r²SCAN predicts that Mg3Pd2Zn2Ga4 (space group P-3m1) has a quadrupole coupling size (Zn) of 6.87 MHz and a highest NQR line (Zn) of 2.06 MHz.

r²SCAN predicts that Y4As2PSe (space group P2/m) has an elastic constant (C44) of 72.4 GPa, an elastic constant (C55) of 72.8 GPa, an elastic constant (C66) of 59.2 GPa, an elastic constant (C15) of -20.5 GPa, an elastic constant (C25) of 19.4 GPa and an elastic constant (C35) of -0.5 GPa.

r2SCAN+rVV10 gives C12H12Cu3N8 (space group P-1) a computed least direct gap of 1.27 eV.

r²SCAN predicts that Co5Nb4Sb5 (space group I-4) has a gap slope with pressure of 5.2 meV/GPa, a computed gap slope with log volume of -0.79 eV, a computed least direct gap slope with log volume of -1.08 eV and a hydrostatic bulk modulus of 152 GPa.

HSE gives C7H7ClN2O3 (space group C2/c) a computed band gap of 3.11 eV.

r²SCAN predicts that CsUNpO6 (space group Imma) has an electron mass (along b) of 8.9 m_e.

r²SCAN predicts that Zn2Ag5Sr4 (space group P2/m) has a resistivity times mean free path along worst axis of 21.4 ×10⁻¹⁶ Ω m².

r²SCAN predicts that Zn5Cu (space group Cm) has a plasma frequency of 8.27 eV, a rms Fermi velocity of 14.1 ×10⁵ m/s, a resistivity times mean free path of 10.4 ×10⁻¹⁶ Ω m², a lowest plasma frequency of 8.04 eV, a highest plasma frequency of 8.47 eV and a resistivity times mean free path along best axis of 10.0 ×10⁻¹⁶ Ω m².